DFT results

Calculations on the reaction GaCH3(g) → GaCH3* (adsorption of a growth species) on H-covered GaN(0001) (H on three top atoms in four, 1.05 nm² cell) with ωB97M-V//r2SCAN+rVV10 (remark: not checked against measurements) yield an E_ad (< 0 for a bound adsorbate) of -2.20 eV.